DFT results

r2SCAN run on AlMo3O6 (space group #33) finished: cell volume per atom = 10.7 Å3/atom
r2SCAN run on SrBS3 (space group P-1), no spin finished: cell volume per atom = 23.6 Å3/atom
r2SCAN+rVV10 run on ZnHfRuO6 (space group #113) finished: cell volume per atom = 11.4 Å3/atom
r2SCAN run on SrSc2IrO6 (space group #14), spin-paired calculation finished: cell volume per atom = 12.3 Å3/atom